HfZrTiNi4As3P (space group Pm) by DFT-PBEsol → energy relative to the composition-weighted average of HfZrTiNi<sub>4</sub>As<sub>4</sub> and HfZrTiNi<sub>4</sub>P<sub>4</sub> in their Pm forms 4.211 meV per atom